DFT results

| Compound | Symmetry | System | Functional | Remark | Enthalpy difference with respect to the P63/mmc structure [meV atom⁻¹] |
|---|---|---|---|---|---|
| hafnium nitride HfN | P6_3/mmc, No. 194 | pressure: 5 GPa, input prototype: NiAs | PBE | doubtful: it includes the strain energy of another functional's geometry | 340.0 |
| NaCl-type GaN | - | at 10 gigapascals | PBE | doubtful: it includes the strain energy of another functional's geometry | 133.8 |
| wurtzite GaP | P63mc | at 1.5 GPa | vdW-DF-cx | doubtful: it includes the strain energy of another functional's geometry | -537.0 |